Calculated properties

O-substituted SiGe (F-43m, Si-site dopant fraction 6.25%, dopant concentration 1.5×10²¹ cm⁻³) (ordered alloy, periodic array of neutral dopants, at the undoped r2SCAN lattice, site symmetry mm2, no spin-orbit coupling) was studied in LAK on r2SCAN geometries (remark: not checked against measurements; the host is distorted throughout the cell; another form is close in energy, and other methods may prefer it; other states lie between the host-like edges), where its calculated bandgap shift upon doping, measured between the host-like band edges equals 0.477 eV.
Within DD-r2SCAN, Ti on Si's site next to a vacancy of N in β-Si3N4 in P63/m (on the N site with 3 Si neighbours at a mean 1.73 Å, net spin 0 μB at charge -1 and 1 μB at charge -2, in a metastable form at charge -2) is found to have a configuration coordinate displacement ΔQ for the -1/-2 transition of 1.02 amu^½ Å and a largest atom displacement on changing charge state, -1/-2 of 0.10 Å.
Mg_Si in TiSi2 in Cmcm (the lowest of the inequivalent sites) was studied in PBEsol on r2SCAN geometries (remark: not checked against measurements), where its solution energy of Mg relative to bulk Mg and bulk Si equals 0.99 eV.
Ti_Ni in Ni2Si in Pnma (the lowest of the inequivalent sites, rich limits set by the pure elements or spontaneous vacancies, ignoring other compounds) was studied in RPBE on r2SCAN geometries (remark: not checked against measurements), where its defect formation energy of dissolved Ti, Ni-rich chemical potentials, bulk Ti reference equals 0.19 eV and its defect formation energy of dissolved Ti, Si-rich chemical potentials, bulk Ti reference equals -0.58 eV.
A vacancy of Si next to interstitial H in alpha-quartz SiO2 in P3221 (net spin 2 μB at charge +1 and 1 μB at charge 0) was studied in HSE06 hybrid DFT (remark: one vibration describes it poorly; such barriers missed their lab check, and real ones can be far lower), where its classical electron trapping barrier from configuration-coordinate potential energy curves, defect charge +1 before capture equals 0.83 eV.
Within r2SCAN on r2SCAN+rVV10 geometries, a surface Mg atom (bonded to 5 O, and to F of the adsorbate; level with the adsorbate-free surface's top heavy atom; one of 3 alike) beside intact adsorbed hexafluorobutadiene on pristine MgO (100) facet (coverage 0.71 per nm²) (remark: at best metastable, as a reacted form is lower) is found to have a Bader charge on Mg in the ground state of 1.68 e and a net Bader charge of the core-ionized magnesium atom, core-hole charge included of 2.29 e.
An ordered monolayer of the thiol C10H5F17S (R-SH → RS* + ½ H2, R = 1H,1H,2H,2H-perfluorodecyl) on (111) face of bare aluminum (3.63 molecules per nm², 1 per cell) was studied in rev-vdW-DF2 (remark: not checked against measurements), where its substrate workfunction (WF) before SAM deposition equals 4.27 eV.
tetragonal (P42/nmc) Hf0.25Zr0.75O2 with Ca on 3.12% of the cation sites and compensating vacancies on 1.56% of the O sites (stress-free, one quasi-random Zr24Hf7CaO63 cell) was studied in HSE06 on r2SCAN+rVV10 geometries (remark: not checked against measurements), where its highest occupied electronic level measured from that of the polar Pca2_1 structure, with energies lined up at the anions equals -0.07 eV and its CBO with respect to the polar Pca21 phase, aligned at the anions equals 0.44 eV.
Within HSE06 on r2SCAN+rVV10 geometries, HfS2 (P-3m1) with V on 11.1% of the Hf sites (1.7×10²¹ cm⁻³) (bulk layered crystal, periodic array of neutral dopants, at the undoped r2SCAN+rVV10 lattice, no spin-orbit coupling) (remark: not checked against measurements; the conduction band edge is ill-defined) is found to have a doping-induced conduction band edge shift ΔEc for the lowest split level (majority spin) of -1.198 eV, a spectral weight of the lowest sublevel of the split conduction band edge (majority spin) of 18 %, a majority-spin energy shift due to doping of the second-lowest-lying level of the split conduction band bottom of -0.489 eV, a w2 of the split conduction band minimum (majority spin) of 12 %, a shift upon doping of the third-lowest split CB-edge level, spin-majority of 0.264 eV and a majority-spin spectral weight of the third-lowest split conduction-band-edge level of 64 %.
Ge_i in amorphous W36Si14N50 (relaxed from the largest voids, mean over sites) was studied in r2SCAN meta-GGA (remark: not checked against measurements; a learned potential made the glass; the glass settled further at some sites), where its solution energy with bulk germanium as the reference state equals 0.72 eV.
The reaction O-H* + O-Ta(OH)4* → (O)2Ta(OH)3* + H2O (condensation; following O-H* + TaCl5 → O-TaCl4* + HCl and then O-TaCl4* + H2O → O-TaCl3(OH)* + HCl and then O-TaCl3(OH)* + H2O → O-TaCl2(OH)2* + HCl and then O-TaCl2(OH)2* + H2O → O-TaCl(OH)3* + HCl and then O-TaCl(OH)3* + H2O → O-Ta(OH)4* + HCl; the grafted Ta is bonded to one O and two OH of the surface) on hydroxylated α-Al2O3(0001) surface with 15.3 nm⁻² of bridging OH (1.37 nm² cell) was studied in transition-state theory on RPBE//r2SCAN+rVV10 (remark: not checked against measurements), where its decimal log of the per-second rate constant for surmounting the reaction barrier at 100 °C equals 6.6, its decimal log of the per-second rate constant for surmounting the reaction barrier at 200 °C equals 7.9, its decimal log of the per-second rate constant for surmounting the reaction barrier at 300 °C equals 8.8 and its decimal log of the per-second rate constant for surmounting the reaction barrier at 400 °C equals 9.4.
A nearest-neighbor Ge_Al–Be_Al pair in w-AlN (charge +1, spin 1/2, about C1 symmetry, nucleus: Al with 4 N at 1.86 to 1.90 Å, 1.89 Å from the atom with the most spin) was studied in r2SCAN on HSE06 geometries, where its e²qQ/h of ²⁷Al equals 4.53 MHz and its atomic spin population (Voronoi partitioning) equals -0.004 electrons.
SiH2I adsorbed on Si-terminated IrSi(011) (axes b < a < c) precovered with 5.1 F per nm² (1.57 nm² cell) was studied in rev-vdW-DF2 (remark: this method missed its lab check on clean surfaces; a bond is so stretched that an adsorbate may be little more than its pieces; an adsorbed state may be short-lived), where its energy of formation from SiH4(g), HI(g) and H2(g) equals -2.86 eV.
Within TASK on r2SCAN geometries, α-Ga2O3:W (R-3c) with W_Ga on 3.12% of Ga sites, 1.3×10²¹ cm⁻³ (periodic array of neutral dopants, at the undoped r2SCAN lattice, site symmetry 3, no spin-orbit coupling) (remark: not checked against measurements; other states lie between the host-like edges) is found to have a calculated bandgap shift upon doping, measured between the host-like band edges of 0.113 eV.
A C atom (in C8H24N4Ta; bonded to 3 H and N; one of 8 alike) of the adsorbed product of the step O-H* + Ta(NMe2)5 → O-Ta(NMe2)4* + HNMe2 on hydroxylated monoclinic ZrO2(001), with 7.5 bridging OH per nm² (coverage 0.93 per nm²) was studied in r2SCAN+rVV10 (remark: the product may have lower forms), where its C-H bond length (min) equals 1.08 Å, its maximum C–H bond length equals 1.10 Å, its d(C–N) equals 1.45 Å and its height z (z = 0 at the top heavy atom of the adsorbate-free surface) equals 2.4 Å.
Within transition-state theory with Eckart tunneling on PW6B95-D3(BJ)//ωB97X-D3(BJ), the gas-phase ligand exchange Ir(acac)(cod) + Al(CH3)3 → Ir(CH3)(cod) + Al(acac)(CH3)2 (acac: acetylacetonate, cod: 1,5-cyclooctadiene) (remark: not checked against measurements; a lower saddle may exist; overstated, as the saddle lies below the reactants; the pair may be trapped as a complex) is found to have a log10(k∞/cm³ molecule⁻¹ s⁻¹) at 100 °C of -9.9, a log10(k∞/cm³ molecule⁻¹ s⁻¹) at 200 °C of -11.0, a log10(k∞/cm³ molecule⁻¹ s⁻¹) at 300 °C of -11.8 and a log10(k∞/cm³ molecule⁻¹ s⁻¹) at 400 °C of -12.3.
A nearest-neighbor V_O–Lu_Hf pair in baddeleyite-type HfO2 (charge 0, spin 1/2, on the O site with 3 Hf at a mean 2.08 Å, about C1 symmetry, nucleus: O with 2 Hf at 2.02 to 2.04 Å and 1 Lu at 2.21 Å, 3.67 Å from the atom with the most spin) was studied in PBEsol on HSE06 geometries, where its ¹⁷O hyperfine coupling (Axx + Ayy + Azz)/3 equals -8.08 MHz, its anisotropic part b of the ¹⁷O hyperfine interaction (A∥ = a_iso + 2b) equals -1.94 MHz, its ¹⁷O nuclear quadrupole coupling e²Qq/h equals 1.03 MHz and its atomic spin population (Voronoi partitioning) equals 0.032 electrons.
ZnO:Ti (P6_3mc, N_Ti = 5.9×10²⁰ cm⁻³, substitutional on 1.39% of the Zn sublattice) (periodic array of neutral dopants, at the undoped r2SCAN lattice, no spin-orbit coupling) was studied in TASK on r2SCAN geometries (remark: not checked against measurements), where its mean energy of the lowest Ti d manifold in the conduction band above the VB edge equals 3.29 eV, its bottom edge of the lowest conduction-band Ti d level, measured from the VBM equals 3.24 eV, its upper band edge of the lowest Ti d-like conduction-band state above the valence band maximum equals 3.32 eV, its filling of the lowest Ti d level in the conduction band equals 7 % and its titanium share of the lowest Ti d band in the conduction band equals 71 %.
A surface O atom (bonded to Zn, and to Ga of the adsorbate; accepting an H bond from O; 0.6 Å above the adsorbate-free surface's top heavy atom) beside the adsorbed product of the step O-H* + Ga(NMe2)3 → O-Ga(NMe2)2* + HNMe2 on hydroxylated wurtzite ZnO(0001), with 5.6 bridging OH per nm² (coverage 0.92 per nm²) was studied in r2SCAN on r2SCAN+rVV10 geometries (remark: the slab has an unscreened polarization field; the product may have lower forms), where its Bader charge on O in the ground state equals -1.28 e and its net Bader charge of the core-ionized oxygen atom, core-hole charge included equals -0.77 e.
Within binary-encounter-Bethe (BEB) theory on G0W0 levels//ωB97X-D3(BJ), gaseous Zn(SH)2 (name: bis(sulfanyl)zinc) (remark: not checked against measurements) is found to have an electron-impact ionization rate constant (Maxwellian EEDF, Te = 2 eV) of 4.2e-16 m³/s, an electron-impact ionization rate constant (Maxwellian EEDF, Te = 3 eV) of 3.2e-15 m³/s, an electron-impact ionization rate constant (Maxwellian EEDF, Te = 5 eV) of 1.9e-14 m³/s and an electron-impact ionization rate constant (Maxwellian EEDF, Te = 10 eV) of 8.9e-14 m³/s.
RuSi in Pm-3m (in biaxial tension in (110), equal strains in the plane, free along its normal) was studied in r2SCAN meta-GGA (remark: run without spin, though a magnetic state lies lower at the highest stress; past the first instability in r2SCAN), where its minimum Si–Si distance at maximum stress among atoms that are neighbors in the unstrained crystal equals 2.96 Å and its max. Si-Si interatomic distance at max. stress (zero-strain neighbor list) equals 3.26 Å.
a Ge DB (Ge_2Si back-bonded) near SiO2/relaxed Si0.25Ge0.75(001) (0.5 Å into the Si0.25Ge0.75 from interface 2, total charge 0, reaction: Ge• + H2 → Ge-H + H) was studied in HSE06 hybrid DFT (remark: one path at one site in one model; this method missed its lab check), where its ΔE(∞), reactants and products each at infinite separation equals 1.35 eV.
An O atom (bonded to 2 In and 2 Ga; to 2 In and 1 Ga without the defect; 2.69 Å from the defect) at an O vacancy with two H 2.1 and 4.1 Å away (charge +2; as one H on metal and a hydroxyl; the missing O was bonded to 1 In and 2 Ga; the metals nearest to the vacant site are Ga at 2.4 Å, In at 2.5 Å, Ga at 2.6 Å, In at 3.2 Å and In at 3.3 Å) in amorphous 3:2:1 indium-gallium-zinc oxide was studied in r2SCAN meta-GGA (remark: not checked against measurements; a learned potential made the glass; without the cell's charged background, about 0.2 eV higher per unit of positive charge; with the core hole its sign may differ), where its initial-state chemical shift of the O 1s binding energy from its mean in the defect-free film equals 0.88 eV and its initial-state O 1s core-level shift (CLS) from the same atom's binding energy in the pristine structure equals 1.16 eV.
Within LAK on r2SCAN geometries, an O atom (bonded to 3 In and 1 Zn; 3.08 Å from the defect) at an O vacancy holding two H (charge 0; as two H on metals; the missing O was bonded to 2 In, 1 Ga and 1 Zn; nearest metals In at 2.0 Å, In at 2.2 Å, Ga at 2.3 Å, Zn at 2.8 Å and Ga at 3.3 Å) in amorphous 3:1:2 indium-gallium-zinc oxide (remark: such values missed their lab check; a learned potential made the glass; includes a lasting rearrangement of the glass) is found to have a ¹⁷O quadrupolar coupling constant C_Q of 2.14 MHz.
B_N in ordered Sc0.125Al0.875N in Cm (an ordered alloy, on the 2a site with 4 Al neighbours at a mean 1.94 Å) was studied in HSE06 hybrid DFT (remark: a charge may not be stable; the host's gap may be too narrow), where its transition level (5+/4+) above Ev equals 1.00 eV and its transition level (5+/4+) below Ec equals 4.35 eV.
Within PBEsol on rescaled r2SCAN geometries, a substrate-free layer, 1.78 nm thick, parallel to the (111) plane of OsSi in Pm-3m (21 atomic layers, both faces Si-terminated) is found to have a density of states at the Fermi level of 0.246 states/(eV atom).
A nearest-neighbor Cu_i–Sn_Si pair in diamond cubic Si in Fd-3m (net spin 0 μB at charge +1 and 1 μB at charge 0) was studied in r2SCAN + one-dimensional multiphonon theory with HSE06 coupling (remark: depends on the cell's size; from an extrapolated curve; other routes probably dominate; such values missed their lab check badly, and real capture can be far faster), where its direct nonradiative multiphonon electron capture cross section at room temperature, initial charge state +1 equals 4.9e-15 cm².
Within RPBE, a 4-atom Ni cluster on bare TiC(100) (lowest form found, unreacted with the surface) (remark: the same calculation in r2SCAN+rVV10 missed its lab check) is found to have a −E_form per atom of the adsorbed cluster, relative to isolated adatoms (positive = stable) of 0.60 eV, an energy to remove one atom from the cluster as an isolated adatom of 1.17 eV, a formation energy per atom relative to the bulk metal of 0.71 eV, an E_bind per atom, free-atom reference (positive = stable) of 3.43 eV and a dissociation energy into adsorbed 2-atom and 2-atom clusters of 1.13 eV.
Within r2SCAN+rVV10, rutile TiO2 codoped with 1 Er_Ti and 1 F_O per 16 f.u. (lowest arrangement found, stress-free, space group Cm, the ideal rutile cell's axes a ≤ b) (remark: not checked against measurements; the rutile cell can't hold a distortion that may lower it) is found to have an a-axis lattice constant of 4.614 Å, a b-axis lattice constant of 4.614 Å, a lattice parameter c of 2.984 Å, a V_cell/Z of 31.76 Å³ and a maximum deviation from 90° of the angles between lattice vectors of 0.2 °.
An N atom (in C3H11AlN; bonded to 3 C and Al) of reacted AlH3(NMe3) (split into C3H11AlN (on Mo) and H (on Mo)) on clean (110) surface of molybdenum (coverage 0.89 per nm²) was studied in r2SCAN ΔSCF on r2SCAN+rVV10 geometries (remark: not checked against measurements; other products may be lower; the hole is probably overscreened in this small cell), where its core-level N 1s binding-energy shift (relative to N bonded to 3 C and Al in gaseous AlH3(NMe3), after adding the adsorbate-free surface's work function) equals 0.18 eV and its final-state (screening) part of the N 1s shift (relative to N bonded to 3 C and Al in gaseous AlH3(NMe3), after adding the adsorbate-free surface's work function) equals -1.77 eV.
A C atom (bonded to 2 O and C, and to O of the surface) of intact adsorbed acetic acid on (111)-oriented bixbyite In2O3 with a bare surface (coverage 0.56 per nm²) was studied in HSE06 ΔSCF on r2SCAN+rVV10 geometries (remark: at best metastable, as a reacted form is lower), where its C 1s binding energy (referenced to the vacuum level of the adsorbate-free surface, calibrated to one measured line) equals 293.32 eV.
Within r2SCAN meta-GGA, an O atom (bonded to 2 In and 1 Ga; to 2 In, 1 Ga and 1 Zn without the defect; 2.64 Å from the defect) at an O vacancy holding one H (charge +1; as H on metal; the missing O was bonded to 1 In and 2 Ga; nearest metals Ga at 1.8 Å, Ga at 1.9 Å, In at 2.4 Å, Ga at 3.2 Å and Ga at 3.5 Å) in amorphous 1:4:1 indium-gallium-zinc oxide (remark: not checked against measurements; a learned potential made the glass; without the cell's charged background, about 0.2 eV higher per unit of positive charge; with the core hole its sign may differ) is found to have an initial-state chemical shift of the O 1s binding energy from its mean in the defect-free film of -0.03 eV and an initial-state O 1s core-level shift (CLS) from the same atom's binding energy in the pristine structure of 0.13 eV.